First-principles data

AlSb [F-43m, no. 216], Ti dopant on an Al site (Ti_Al), q = -1, S = 2/2, without phonon–carrier scattering, n_def = 1×10²⁰ cm⁻³ by r2SCAN + T-matrix and Boltzmann transport (remark: this method missed its lab check on dopants that give free carriers; the defect's scattering is probably a little low; leaves out scattering by the defect's spin or reorientation) => defect contribution to the mean phonon scattering rate at 0.5 THz 0.085 ns⁻¹, defect contribution to the mean phonon scattering rate at 1 THz 2.0 ns⁻¹, defect contribution to the mean phonon scattering rate at 1.5 THz 37 ns⁻¹, defect contribution to the mean phonon scattering rate at 2 THz 71 ns⁻¹, defect contribution to the mean phonon scattering rate at 3 THz 37 ns⁻¹
gaseous PtCpMe3, name: (cyclopentadienyl)trimethylplatinum by binary-encounter-Bethe (BEB) theory on G0W0 levels//ωB97X-D3(BJ) (remark: not checked against measurements) => total electron ionization (EI) cross-section maximum 30.1 Å², electron energy at the peak of the ionisation cross section 70 eV
gas-phase abstraction SiH(N(CH3)2)3 + CH3 → Si(N(CH3)2)3 + CH4 by transition-state theory with Eckart tunneling on PW6B95-D3(BJ)//ωB97X-D3(BJ) => log10(k_∞/cm³ molecule⁻¹ s⁻¹) at 100 °C -15.7, log10(k_∞/cm³ molecule⁻¹ s⁻¹) at 200 °C -15.1, log10(k_∞/cm³ molecule⁻¹ s⁻¹) at 300 °C -14.6, log10(k_∞/cm³ molecule⁻¹ s⁻¹) at 400 °C -14.3
TiCl4* → TiCl3* + Cl* on Si-terminated C54-TiSi2(111) with preadsorbed CH3 at 8.8 nm⁻², 1.36 nm² of surface per periodic cell by r2SCAN+rVV10//rev-vdW-DF2 (remark: the same calculation in rev-vdW-DF2 missed its lab check on clean surfaces' barriers; the surface itself rearranges; an adsorbed state may be short-lived; may include a further rebuilding of the surface) => E_a from the adsorbed reactant 1.45 eV
one adsorbed S atom on an Ag(100) substrate by r2SCAN+rVV10 => distance to the closest Ag atom at the energetically most favorable site 2.51 Å, adatom height at the lowest-energy site, relative to the outermost atom of the clean surface 1.43 Å, Bader charge at the preferred adsorption site -0.67 e, magnitude of the adatom's Hirshfeld magnetic moment (spin only) at the lowest-energy site 0.00 μB
a-InGaZnO (In:Ga:Zn = 5:1:6), O atom (bonded to 2 In and 2 Zn; 2.93 Å from the defect) at an O vacancy (charge 0; the missing O was bonded to 4 Zn; nearest metals Zn at 1.5 Å, Zn at 1.6 Å, Zn at 1.7 Å, Zn at 2.9 Å and Zn at 3.2 Å) by HSE06 on r2SCAN geometries (remark: such values missed their lab check; a learned potential made the glass) => nuclear quadrupole coupling constant C_Q of ¹⁷O -1.79 MHz
C [Fd-3m], interstitial B at the 90° Shockley partial, Burgers vector 1/6⟨112⟩, line along ⟨110⟩, glide plane (111), core structure: glide set, with the double-period reconstruction, one defect per 10.1 Å of line by r²SCAN (remark: not checked against measurements) => (+1/0) transition level above the bulk valence band maximum for the defect at the dislocation core 0.56 eV, (0/-2) transition level above the bulk valence band maximum for the defect at the dislocation core 2.81 eV, +1/0 charge-state transition energy in the bulk crystal, away from the dislocation, referenced to the bulk valence band edge 0.69 eV, 0/-1 charge-state transition energy in the bulk crystal, away from the dislocation, referenced to the bulk valence band edge 1.94 eV
amorphous In-Ga-O with In:Ga = 1:1, O atom (bonded to 2 In and 1 Ga; 3.86 Å from the defect) at an O vacancy holding one H (charge -1; as H on metal; the missing O was bonded to 3 In and 1 Ga; nearest metals Ga at 1.7 Å, In at 2.0 Å, In at 2.4 Å, In at 2.7 Å and In at 2.9 Å) by HSE06 on r2SCAN geometries (remark: such values missed their lab check; a learned potential made the glass; the structure isn't a minimum in HSE06; it may ionize in a larger cell; metals trap two of the electrons, and in HSE06 such forms are almost never as stable as charge +1) => nuclear quadrupole coupling constant C_Q of ¹⁷O 4.90 MHz
Rh(Me-amd)(CO)2 adsorbed on Rh(111) precovered with 10.2 Si per nm², 1.57 nm² cell, Me-amd: N,N'-dimethylacetamidinate by RPBE//rev-vdW-DF2 (remark: the same calculation in rev-vdW-DF2 missed its lab check on clean surfaces; the surface itself rearranges) => adsorption energy (negative values indicate binding) -1.77 eV
fluorinated monoclinic ZrO2(-111), with 18.0 F per nm², ligand transfer F* + SiCl(CH3)3 → Cl* + SiF(CH3)3, which hands Cl to a top Zr atom (originally bonded to 5 F and 3 O), 1.33 nm² cell by RPBE//r2SCAN+rVV10 (remark: r2SCAN+rVV10 missed its lab check on barriers; a lower path may exist; other bonds change too; the product has a lower form; the starting site has a lower form; the surface is metastable, as it has a lower form) => overall activation energy with desorption included, taken as the largest climb from any state to a later one 1.66 eV
P21/c Hf0.5Zr0.5O2 co-doped with 3.12% Al and 3.12% Gd on the cation sublattice, charge-compensated by vacancies on 1.56% of O sites, fully relaxed Hf15Zr15AlGdO63 supercell, one special quasi-random structure by HSE (remark: not checked against measurements) => direction-averaged optical permittivity 4.33
wurtzite AlN, complex formed by a Sc dopant on an Al site and a Ge dopant on an Al site (Sc_Al–Ge_Al), charge 0, spin 1/2, about C1 symmetry, nucleus: N with 3 Al at 1.88 to 1.92 Å and 1 Ge at 1.93 Å, 1.93 Å from the atom with the most spin by DD-PBE0 on HSE06 geometries (remark: this charge is never the stable one) => isotropic part of the nitrogen-14 hyperfine tensor 51.8 MHz, ¹⁴N dipolar HFCC A_dip (A∥ = A_iso + 2A_dip) 4.62 MHz, ¹⁴N quadrupole coupling constant e²qQ/h 1.71 MHz, N↑ − N↓ in the atom's Voronoi cell 0.105 electrons
rock-salt PbSe [Fm-3m, no. 225], Cu at an interstitial site (Cu_i) by HSE06 + a hydrogenic model with r2SCAN's band mass (remark: a lower state may be missing; spin-orbit coupling matters here, and is left out; less sure for a partly filled d or f shell; this method missed its lab check) => charge-state transition level (+/0) referenced to the VBM 0.72 eV, charge-state transition level (+/0) under the CBM 0.00 eV
LaF3(0001), ligand transfer F* + SiF2Cl2 → Cl* + SiF3Cl, which hands Cl to a top La atom (originally bonded to 9 F), simulation cell with a 1.33 nm² cross-section parallel to the surface by r2SCAN+rVV10 (remark: this method missed its lab check on barriers; a higher saddle may lie on the way; other bonds change too; the saddle covers only part of the step) => backward barrier from the adsorbed product state 0.83 eV
InAl3P4 [P-43m], Mg on Al's site, an ordered alloy, in the growth that favours it most, with chemical potentials relative to the elements of -1.25 eV for Mg and -1.31 eV for Al by r2SCAN with HSE06 band edges (remark: not checked against measurements) => E_form at the VBM (q = -1) 1.68 eV, formation energy with the Fermi level at midgap 0.48 eV
monoclinic (P21/c) HfO2 with N on 3.12% of the anion sites and H on 3.12% of the anion sites, stress-free, Hf32O60N2H2 cell by GGA-PBEsol (remark: not checked against measurements) => ΔE relative to the polar Pca2_1 phase -75.7 meV per formula unit